Relaxed structures from a DFT study of Cu on Si's site at the C core of the 90° Shockley partial in SiC (F-43m)

They can include metastable forms and reference structures, such as a clean host or a free molecule. Learned potentials proposed many of the starting structures, and made any amorphous part.

The defect in the dipole's cell (C288CuSi287, charge -1, net moment 2 μB), relaxed in r2SCAN:
576
Lattice="15.0888 -15.1411 0.0158 16.9147 15.1411 -0.0209 0 0 12.3218" pbc="T T T"
Si 17.457 -12.287 0.013
C 12.051 -10.417 0.01
C 17.394 -10.408 0.011
C 8.435 -7.882 0.02
C 13.819 -7.886 0.009
C 15.648 -5.36 0.006
C 20.933 -5.379 0.006
Si 22.702 -4.787 0.022
Si 6.603 -4.695 0.011
C 22.757 -2.9 0.024
C 27.847 -2.919 0.008
C 6.525 -2.804 0.006
C 17.541 -2.841 0
Si 2.875 -2.196 0.011
Si 14.036 -2.193 0.002
C 2.615 -0.31 0.033
C 14.294 -0.306 0.006
Si 0.81 0.321 0.005
Si 6.05 0.361 0.017
C 16.277 2.216 -0.001
C 27.266 2.156 0.005
Si 18.078 2.844 -0.005
Si 29.043 2.83 -0.008
Si 12.823 2.899 0
C 18.152 4.736 0.001
C 23.545 4.682 0.03
C 12.866 4.766 0.005
Si 25.349 5.331 0.005
Si 14.628 5.378 0.002
Si 19.949 5.356 0.005
C 9.341 7.241 -0.004
C 14.636 7.256 0.005
C 19.965 7.254 0.003
Si 11.104 7.851 0.019
Si 16.4 7.888 0
Si 21.755 7.888 0.007
C 11.083 9.714 0.047
C 16.363 9.774 -0.004
C 21.731 9.79 -0.003
Si 12.828 10.354 0.005
Si 18.128 10.409 -0.007
C 18.031 12.297 -0.015
Si 14.471 12.907 -0.017
Si 10.915 0.499 0.137
Si 23.542 2.756 0.066
Si 24.525 -2.324 0.171
C 25.058 -0.501 0.607
Si 8.814 0.504 1.165
C 26.592 -0.495 1.317
C 9.411 -2.732 1.449
C 13.051 -12.937 1.547
Si 14.814 -12.294 1.55
C 14.737 -10.407 1.549
C 20.03 -10.367 1.53
Si 16.505 -9.77 1.545
C 11.127 -7.887 1.548
C 21.78 -7.882 1.538
Si 12.931 -7.256 1.545
Si 18.26 -7.251 1.541
C 12.968 -5.353 1.547
C 18.294 -5.367 1.543
C 7.55 -5.297 1.548
Si 20.067 -4.755 1.544
Si 9.372 -4.662 1.507
Si 14.776 -4.73 1.542
C 20.152 -2.868 1.539
C 14.88 -2.833 1.548
Si 11.342 -2.154 1.525
Si 16.698 -2.204 1.537
C 22.173 -0.381 1.489
C 16.937 -0.315 1.526
Si 18.761 0.311 1.498
Si 30.174 0.313 1.511
C 3.261 2.224 1.535
C 13.646 2.223 1.541
C 18.959 2.201 1.528
C 8.448 2.318 1.465
Si 20.793 2.805 1.533
Si 4.98 2.905 1.516
Si 10.199 2.946 1.524
Si 15.424 2.852 1.54
C 15.494 4.739 1.542
C 20.844 4.71 1.543
C 26.242 4.666 1.539
C 10.219 4.795 1.538
Si 6.694 5.402 1.507
Si 11.988 5.381 1.544
Si 17.273 5.369 1.541
C 17.289 7.26 1.541
Si 13.747 7.873 1.547
Si 19.07 7.892 1.54
C 13.715 9.749 1.549
C 19.041 9.787 1.536
Si 15.463 10.395 1.536
Si 20.822 10.431 1.535
C 15.372 12.279 1.524
Si 17.11 12.93 1.524
C 16.887 14.819 1.519
Si 11.132 -9.803 1.551
C 16.49 -7.883 1.553
Si 23.547 -7.294 1.55
Si 7.543 -7.231 1.56
C 23.545 -5.446 1.559
Si 25.293 -4.839 1.625
C 3.825 -2.814 1.555
Si 21.925 -2.273 1.553
Si 26.967 -2.33 1.555
Si 5.611 -2.145 1.568
C 5.337 -0.258 1.613
C 11.757 -0.299 1.589
Si 3.48 0.342 1.565
Si 13.5 0.331 1.559
Si 26.269 2.728 1.552
Si 22.652 5.329 1.568
C 11.989 7.243 1.556
C 22.664 7.253 1.551
C 25.266 -2.996 1.715
C 24.382 2.107 1.657
Si 23.921 0.232 1.869
C 9.092 -0.276 2.893
Si 8.604 -2.105 3.021
C 29.279 -0.337 3.011
Si 21.341 0.268 3.018
Si 27.403 0.265 2.964
Si 7.577 2.947 3.014
C 7.58 4.801 3.042
C 15.714 -12.928 3.089
Si 17.464 -12.285 3.093
C 12.049 -10.422 3.089
C 17.395 -10.403 3.088
Si 13.836 -9.781 3.088
Si 19.147 -9.759 3.081
C 8.44 -7.883 3.097
C 13.821 -7.886 3.087
C 19.133 -7.887 3.082
Si 15.607 -7.255 3.085
Si 20.895 -7.275 3.08
Si 10.238 -7.232 3.085
C 15.646 -5.363 3.084
C 20.906 -5.416 3.084
C 10.258 -5.302 3.071
Si 22.67 -4.847 3.091
Si 12.086 -4.706 3.087
Si 17.432 -4.736 3.082
Si 6.654 -4.637 3.094
C 22.679 -3.02 3.089
C 27.85 -2.904 3.102
C 12.166 -2.805 3.096
C 17.537 -2.846 3.08
C 6.646 -2.67 3.092
Si 2.867 -2.198 3.089
Si 14.027 -2.191 3.09
Si 19.326 -2.224 3.077
C 2.623 -0.31 3.088
C 14.297 -0.304 3.111
C 19.547 -0.334 3.056
Si 0.822 0.323 3.071
Si 10.865 0.345 3.091
Si 16.105 0.324 3.085
C 11.014 2.237 3.059
C 16.284 2.214 3.078
C 21.657 2.157 3.096
C 27.242 2.163 3.065
C 5.822 2.351 3.068
Si 18.085 2.841 3.073
Si 29.033 2.821 3.061
Si 12.788 2.856 3.076
C 12.845 4.737 3.083
C 18.157 4.736 3.078
C 23.544 4.682 3.129
Si 25.352 5.329 3.087
Si 9.341 5.399 3.073
Si 14.617 5.364 3.082
Si 19.955 5.359 3.082
C 14.629 7.245 3.085
C 9.341 7.252 3.082
C 19.975 7.265 3.08
Si 11.108 7.847 3.102
Si 16.395 7.883 3.081
Si 21.77 7.906 3.085
C 11.093 9.699 3.129
C 16.36 9.77 3.077
C 21.762 9.829 3.076
Si 12.828 10.358 3.094
Si 18.125 10.406 3.074
C 18.026 12.294 3.065
Si 14.466 12.917 3.056
Si 6.013 0.501 3.216
Si 23.532 2.758 3.186
Si 24.358 -2.348 3.267
C 23.846 -0.514 3.732
Si 8.106 0.51 4.251
C 22.306 -0.502 4.404
C 26.735 -0.381 4.548
C 8.437 2.32 4.55
C 13.037 -12.94 4.623
Si 14.809 -12.299 4.629
C 14.733 -10.41 4.63
C 20.029 -10.364 4.631
Si 11.15 -9.78 4.632
Si 16.503 -9.772 4.63
C 11.138 -7.873 4.623
C 16.488 -7.886 4.619
C 21.783 -7.88 4.619
Si 12.937 -7.25 4.63
Si 18.258 -7.255 4.625
Si 23.548 -7.284 4.636
Si 7.542 -7.232 4.637
C 12.974 -5.352 4.623
C 18.289 -5.374 4.623
C 23.548 -5.429 4.644
C 7.55 -5.301 4.633
Si 20.061 -4.768 4.623
Si 9.369 -4.665 4.625
Si 14.779 -4.729 4.627
C 20.138 -2.892 4.62
C 3.808 -2.833 4.624
C 14.887 -2.837 4.623
C 9.404 -2.735 4.619
Si 21.908 -2.329 4.611
Si 26.961 -2.273 4.632
Si 16.7 -2.204 4.622
Si 5.576 -2.146 4.629
C 16.94 -0.316 4.62
Si 3.418 0.334 4.646
Si 13.436 0.343 4.646
Si 18.742 0.315 4.603
Si 30.153 0.31 4.571
C 3.254 2.225 4.622
C 13.634 2.225 4.619
C 18.948 2.206 4.616
Si 15.421 2.848 4.616
Si 20.774 2.82 4.621
Si 26.339 2.808 4.638
Si 4.976 2.91 4.62
Si 10.193 2.9 4.598
C 15.492 4.737 4.621
C 20.837 4.721 4.627
C 26.277 4.711 4.622
C 10.215 4.767 4.609
Si 22.646 5.341 4.649
Si 6.697 5.401 4.593
Si 11.982 5.37 4.626
Si 17.273 5.366 4.619
C 11.988 7.236 4.638
C 17.288 7.256 4.62
C 22.661 7.259 4.63
Si 13.747 7.867 4.627
Si 19.069 7.887 4.62
C 13.717 9.741 4.627
C 19.037 9.78 4.614
Si 15.463 10.396 4.616
Si 20.816 10.422 4.614
C 15.37 12.285 4.602
Si 17.111 12.932 4.602
C 16.889 14.822 4.584
Si 25.302 -4.827 4.683
C 25.281 -2.975 4.739
Si 11.299 -2.157 4.652
C 5.163 -0.284 4.682
C 11.576 -0.269 4.694
C 24.556 2.141 4.741
Si 24.989 0.259 4.954
C 7.825 -0.285 5.961
Si 21.513 0.26 6.049
Si 8.322 -2.139 6.094
C 19.636 -0.335 6.102
C 29.361 -0.342 6.125
Si 27.568 0.263 6.082
C 21.688 2.159 6.137
C 5.873 2.256 6.145
Si 7.586 2.934 6.102
C 7.578 4.79 6.128
Si 9.342 5.386 6.148
C 18.031 12.297 6.146
Si 14.472 12.907 6.143
C 15.707 -12.931 6.171
Si 17.456 -12.286 6.172
C 12.052 -10.416 6.172
C 17.394 -10.406 6.166
Si 13.838 -9.777 6.176
Si 19.142 -9.739 6.164
C 8.436 -7.882 6.175
C 13.821 -7.885 6.168
C 19.148 -7.866 6.16
Si 15.605 -7.25 6.174
Si 20.909 -7.253 6.16
Si 10.238 -7.243 6.165
C 15.648 -5.358 6.163
C 20.934 -5.379 6.165
C 10.274 -5.329 6.151
Si 22.702 -4.787 6.182
Si 6.603 -4.695 6.173
Si 12.101 -4.722 6.171
Si 17.434 -4.734 6.168
C 22.757 -2.9 6.183
C 27.847 -2.919 6.167
C 6.525 -2.804 6.167
C 12.197 -2.825 6.161
C 17.542 -2.841 6.162
Si 2.875 -2.195 6.172
Si 14.036 -2.192 6.162
Si 19.338 -2.221 6.154
C 2.615 -0.31 6.193
C 14.293 -0.305 6.161
Si 0.809 0.322 6.165
Si 16.093 0.326 6.151
Si 6.05 0.361 6.178
C 16.277 2.216 6.157
C 27.266 2.156 6.166
C 11.071 2.346 6.153
Si 18.078 2.845 6.155
Si 23.542 2.757 6.226
Si 29.044 2.831 6.157
Si 12.823 2.899 6.16
C 18.152 4.736 6.161
C 23.545 4.683 6.189
C 12.866 4.766 6.166
Si 25.349 5.331 6.166
Si 14.628 5.378 6.163
Si 19.949 5.356 6.165
C 9.341 7.241 6.158
C 14.636 7.256 6.167
C 19.965 7.254 6.163
Si 11.104 7.851 6.18
Si 16.4 7.888 6.161
Si 21.755 7.888 6.168
C 11.083 9.714 6.208
C 16.363 9.774 6.157
C 21.731 9.79 6.157
Si 12.828 10.354 6.166
Si 18.128 10.409 6.154
Si 24.525 -2.324 6.331
Si 10.915 0.499 6.299
C 25.058 -0.501 6.767
Si 8.814 0.504 7.327
C 26.592 -0.498 7.476
C 16.544 -7.916 7.62
C 9.412 -2.733 7.61
C 22.175 -0.38 7.649
C 8.448 2.318 7.627
C 13.048 -12.942 7.708
Si 14.811 -12.294 7.712
C 14.73 -10.415 7.712
C 20.028 -10.366 7.692
Si 11.128 -9.808 7.718
Si 16.493 -9.764 7.716
C 11.113 -7.891 7.701
C 21.778 -7.881 7.699
Si 12.936 -7.273 7.728
Si 23.546 -7.294 7.711
Si 7.544 -7.232 7.72
Si 18.255 -7.24 7.709
C 12.977 -5.359 7.712
C 18.303 -5.358 7.703
C 23.545 -5.446 7.719
C 7.551 -5.297 7.709
Si 20.069 -4.751 7.705
Si 9.373 -4.664 7.671
Si 14.793 -4.729 7.72
C 20.158 -2.864 7.7
C 3.825 -2.814 7.717
C 14.879 -2.818 7.7
Si 21.928 -2.271 7.714
Si 26.967 -2.332 7.715
Si 11.345 -2.155 7.689
Si 16.701 -2.199 7.704
Si 5.611 -2.144 7.729
C 11.758 -0.299 7.75
C 16.938 -0.309 7.685
Si 3.479 0.344 7.725
Si 13.502 0.329 7.719
Si 18.763 0.314 7.659
Si 30.173 0.31 7.672
C 3.259 2.227 7.695
C 13.647 2.223 7.701
C 18.96 2.204 7.688
Si 26.266 2.725 7.713
Si 20.794 2.806 7.694
Si 4.979 2.906 7.678
Si 10.199 2.946 7.685
Si 15.424 2.851 7.701
C 15.494 4.739 7.703
C 20.844 4.711 7.704
C 26.236 4.662 7.699
C 10.219 4.795 7.699
Si 22.653 5.329 7.728
Si 6.693 5.403 7.669
Si 11.988 5.381 7.705
Si 17.274 5.369 7.701
C 11.989 7.243 7.717
C 17.29 7.26 7.702
C 22.664 7.253 7.71
Si 13.747 7.873 7.708
Si 19.071 7.891 7.701
C 13.714 9.749 7.709
C 19.041 9.787 7.697
Si 15.463 10.395 7.697
Si 20.822 10.431 7.696
C 15.371 12.279 7.685
Si 17.109 12.93 7.685
C 16.887 14.818 7.68
Si 25.293 -4.839 7.786
C 5.336 -0.258 7.774
C 24.38 2.107 7.817
C 25.266 -2.997 7.875
Si 23.922 0.232 8.029
C 9.093 -0.276 9.054
Si 27.398 0.259 9.124
C 17.39 -10.405 9.249
Si 19.14 -9.754 9.242
C 19.133 -7.883 9.243
Si 20.892 -7.272 9.241
Si 10.238 -7.237 9.246
Cu 15.546 -7.215 9.246
C 20.908 -5.414 9.245
C 10.26 -5.305 9.232
C 15.696 -5.232 9.242
Si 12.095 -4.713 9.248
Si 17.439 -4.711 9.242
C 22.681 -3.019 9.25
C 17.562 -2.817 9.24
Si 2.867 -2.198 9.25
Si 19.336 -2.21 9.238
Si 8.605 -2.105 9.182
C 2.623 -0.309 9.249
C 19.556 -0.324 9.217
C 29.277 -0.34 9.172
Si 0.821 0.323 9.232
Si 16.106 0.326 9.246
Si 21.345 0.273 9.179
C 27.232 2.149 9.225
C 11.015 2.237 9.221
C 16.285 2.216 9.239
C 5.821 2.352 9.229
Si 18.086 2.843 9.234
Si 29.02 2.807 9.222
Si 7.576 2.948 9.175
Si 12.789 2.855 9.237
C 12.846 4.736 9.244
C 18.158 4.737 9.239
C 7.579 4.801 9.203
Si 25.35 5.327 9.248
Si 9.34 5.399 9.234
Si 14.617 5.363 9.243
Si 19.955 5.359 9.243
C 14.629 7.245 9.246
C 9.339 7.252 9.243
C 19.976 7.265 9.241
Si 16.396 7.883 9.242
Si 21.771 7.905 9.246
C 16.36 9.77 9.238
C 21.762 9.829 9.237
Si 18.124 10.406 9.235
C 18.026 12.294 9.226
Si 14.466 12.915 9.217
C 15.712 -12.93 9.25
Si 17.46 -12.283 9.254
C 12.028 -10.457 9.25
Si 13.811 -9.789 9.25
C 13.706 -7.971 9.251
C 8.437 -7.885 9.257
Si 22.671 -4.846 9.252
Si 6.655 -4.638 9.255
C 27.849 -2.905 9.263
C 12.169 -2.807 9.257
C 6.647 -2.67 9.253
Si 14.032 -2.191 9.251
C 14.298 -0.302 9.272
Si 10.866 0.345 9.252
C 21.659 2.16 9.257
Si 23.531 2.758 9.346
C 23.542 4.681 9.29
Si 11.107 7.846 9.263
C 11.092 9.698 9.29
Si 12.827 10.357 9.255
Si 24.36 -2.348 9.428
Si 6.013 0.502 9.377
C 23.849 -0.514 9.891
Si 8.106 0.51 10.411
C 22.308 -0.501 10.565
C 26.734 -0.385 10.711
Si 30.152 0.307 10.732
C 8.437 2.32 10.71
C 16.888 14.821 10.745
C 13.034 -12.947 10.784
Si 14.804 -12.301 10.789
C 14.726 -10.421 10.79
C 20.027 -10.362 10.79
Si 11.146 -9.785 10.786
Si 16.491 -9.771 10.784
C 11.121 -7.877 10.794
C 21.78 -7.879 10.781
Si 12.939 -7.269 10.77
Si 23.546 -7.284 10.798
Si 7.543 -7.233 10.798
Si 18.249 -7.245 10.776
C 12.982 -5.36 10.779
C 18.296 -5.366 10.784
C 23.547 -5.429 10.806
C 7.55 -5.301 10.794
Si 20.062 -4.765 10.784
Si 25.301 -4.828 10.845
Si 9.37 -4.666 10.783
Si 14.796 -4.732 10.769
C 20.143 -2.888 10.782
C 3.807 -2.833 10.785
C 14.886 -2.825 10.791
C 9.405 -2.735 10.78
Si 21.91 -2.328 10.772
Si 26.961 -2.274 10.794
Si 11.302 -2.157 10.811
Si 16.703 -2.2 10.778
Si 5.576 -2.145 10.789
C 5.162 -0.284 10.843
C 16.941 -0.31 10.783
Si 3.417 0.335 10.807
Si 13.438 0.341 10.808
Si 18.743 0.318 10.763
C 3.252 2.226 10.783
C 13.636 2.224 10.782
C 18.948 2.209 10.778
Si 15.422 2.848 10.778
Si 20.774 2.821 10.782
Si 26.336 2.805 10.798
Si 4.975 2.912 10.781
Si 10.193 2.9 10.759
C 15.492 4.737 10.782
C 20.838 4.721 10.788
C 26.272 4.707 10.784
C 10.215 4.767 10.769
Si 22.646 5.341 10.81
Si 6.694 5.401 10.754
Si 11.982 5.37 10.787
Si 17.273 5.366 10.78
C 11.987 7.236 10.799
C 17.289 7.256 10.781
C 22.661 7.259 10.792
Si 13.747 7.867 10.788
Si 19.069 7.887 10.781
C 13.717 9.741 10.789
C 19.037 9.78 10.775
Si 15.462 10.396 10.777
Si 20.816 10.422 10.775
C 15.37 12.284 10.763
Si 17.11 12.931 10.763
C 16.537 -7.925 10.874
C 25.28 -2.976 10.901
C 11.577 -0.269 10.855
C 24.553 2.139 10.904
Si 24.989 0.258 11.116
C 7.825 -0.285 12.121
Si 21.514 0.26 12.209
Si 27.568 0.263 12.243
C 15.707 -12.932 12.332
Si 13.837 -9.777 12.328
Si 19.142 -9.739 12.322
C 19.146 -7.866 12.326
Si 15.603 -7.252 12.322
Si 20.908 -7.254 12.323
Si 10.237 -7.243 12.326
C 10.274 -5.329 12.312
Si 12.101 -4.722 12.315
Si 17.434 -4.735 12.32
C 12.198 -2.825 12.322
Si 19.338 -2.221 12.312
Si 8.322 -2.139 12.253
C 19.636 -0.336 12.263
C 29.361 -0.342 12.288
Si 16.093 0.326 12.313
C 21.688 2.159 12.299
C 5.873 2.256 12.305
C 11.071 2.346 12.314
Si 7.586 2.934 12.262
C 7.578 4.79 12.288
Si 9.342 5.386 12.308
